{"compound": "monoclinic ZrO2", "space_group": "P21/c", "system": "La_{Zr}–F_{O}, charge +1, spin 1/2, on the O site with 3 Zr at a mean 2.09 Å, about C1 symmetry, nucleus: Zr with 7 O at 2.02 to 2.37 Å, 2.12 Å from the atom with the most spin", "method": "HSE06", "remark": "a lower, rearranged state exists; the isotropic part is numerically unsure by about 3 MHz; the isotropic part lacks core polarization", "isotropic hyperfine parameter a for zirconium-91 [MHz]": 16.4}